Computed values

amorphous HfO₂ bearing 6.7 fluorine atoms per square nanometer, surface Hf atom (bonded to 5 O and F, and to C of the adsorbate; 3.3 Å below the adsorbate-free surface's top heavy atom) beside intact adsorbed InMe3, adsorbed at a surface density of 0.84 × 10¹⁴ per cm² | PBEsol ΔSCF on r2SCAN+rVV10 geometries (remark: its lab check passed, but had no case like this; one small patch, and a learned potential made the glass; the surface is metastable, as it has a lower form; less sure for a transition metal in a compound) | core-level Hf 4f7/2 binding-energy shift (relative to the substrate's own line) 0.67 eV